DFT results

Y₂ScCuAg₂O₆ [C2]; HSE06 hybrid DFT (remark: doubtful: it includes the strain energy of another functional's geometry); energy of mixing ΔE_mix (reference states: Y₂ScCu₃O₆ and Y₂ScAg₃O₆, both in space group C2/m) 13.33 meV per atom